DFT results

* hexagonal Ti<sub>4</sub>InSnC<sub>2</sub> in P-6m2: OFR2 average DOS within approximately ±0.2 eV of the Fermi level 0.379 states/eV per atom
* rhombohedral B<sub>4</sub>NP<sub>2</sub>As in R3m: GFN1-xTB (tight binding) Hill shear modulus 118.7 GPa, Young's modulus E in the Hill approximation 294.5 GPa, C<sub>11</sub> 327.3 GPa, C<sub>12</sub> 136.6 GPa, C<sub>13</sub> 82.69 GPa, C<sub>33</sub> 445.0 GPa